First-principles data

Within HSE06, Ge_Hf defect near the interface between amorphous HfO2 and the amorphous SiO2 beneath it (z = 0.1 Å into a-HfO2 (z = 0 at interface 2), bonding neighbors: 7 O) (remark: one site in one model; a metastable level; includes a wider rearrangement of the stack; involves a charge at which the stack's own anions bond to each other; not converged with the cell's size; this method missed its lab check) is found to have a transition level above valence band of amorphous HfO2 (+2/+1) of 1.85 eV, a transition level below conduction band of amorphous HfO2 (+2/+1) of 3.71 eV, a transition level above valence band of amorphous SiO2 (+2/+1) of 2.31 eV and a transition level below conduction band of amorphous SiO2 (+2/+1) of 5.16 eV. Within TASK, O vacancy with added H near the amorphous HfO2/amorphous Al2O3 interface (0.1 Å from interface 1 on the amorphous Al2O3 side) (remark: one site in one model; a metastable level in HSE06; the passivant doesn't stay bonded at the defect; its depth differs with its charge; the same calculation in HSE06 missed its lab check) is found to have a transition level above valence band of amorphous HfO2 (+3/+2) of 4.31 eV.